First-principles data

At the LDA level, tetragonal AgCu4 (space group P4/mmm) (remark: doubtful: it includes the strain energy of another functional's geometry) shows a ΔEf of 0.1 eV/atom. According to PBEsol+D3(BJ), a neutral Mg monovacancy in tetragonal MgAg2SiS4 (space group I-42m) (32-atom host supercell) has a calculated largest Eg near the Fermi energy of 1.380 eV and a calculated energy gap between occupied and unoccupied states of 0.000 eV. At the r2SCAN level, a Se-for-P substitution (site 1 of 3) in trigonal Al2B6N5P3 (space group P3m1) (16.7% Se substitution) shows a change in average atomic volume of 4.813 %. According to HSE06, a neutral Pt-on-Mo antisite defect in tetragonal MoPt7 (space group I4/mmm) (40-atom host supercell) has a density of states within about 0.4 eV of the Fermi energy of 0.810 states/eV per atom. At the PBEsol level, tetragonal SrRhNiSb2(100) (space group P4/nmm) (8.9 Å thin film) shows a specific surface energy of 0.9 J/m². According to PBEsol, Ta substituting for Ti (14-fold site) in TiW (space group I4/mmm) (1 in 16) has a density of states within about 0.4 eV of the Fermi energy of 1.294 states/eV per atom. According to HISS, tetragonal Al2CS(110) (space group I-42d) (8.9 Å thin film) has a CBM depth below vacuum of 3.7 eV. According to BEEF-vdW, Rb3AuBr2 (space group Immm) has a calculated band gap of 3.3 eV. According to SevenNet-0 (machine-learned potential), monoclinic Ba3STeSe (space group P2/m) has a VRH shear modulus G of 16.54 GPa, a Hill-averaged Young's modulus of 43.15 GPa, a Poisson's ratio from the Hill-averaged bulk and shear moduli of 0.305, a longitudinal wave velocity of the polycrystalline aggregate of 3.523 km/s, a transverse wave speed cT in a polycrystalline solid of 1.867 km/s and a θD from elastic constants of 184.9 K. At the r2SCAN level, hexagonal Na3Sr3Sb2Bi (space group P-62m) shows an average electron effective mass of 0.15 m0. According to PBEsol, hexagonal HfAu2Al(10-10) (space group P63/mmc) (3.8 Å thin film) has a specific surface energy of 1.9 J/m². At the r2SCAN level, trigonal Ga3NPSb(11-20) (space group P3m1) (5.6 Å thin film) shows a calculated band gap of 0.7 eV. According to SevenNet-0 (machine-learned potential), monoclinic Bi3SbTe2 (space group C2/c) (remark: doubtful: it relaxed to a cell whose proportions differ from the given one's by over 8%) has a ΔEf of -0.1 eV/atom. According to HSE12+SOC, tetragonal BaCuSi(100) (space group P4/nmm) (8.3 Å thin film) (remark: doubtful) has a work function of 2.7 eV. At the HSE06 level, triclinic Ba2Ru7O18 (space group P-1) shows a density of states within about 0.4 eV of the Fermi energy of 0.363 states/eV per atom. According to HSE06+D3(BJ), a neutral S vacancy (site 1 of 8) in Ta2WVS8 (space group P3m1) (36-atom cell, from the pure elements) (remark: doubtful: it includes the strain energy of another functional's geometry) has an E_form of 3.2 eV.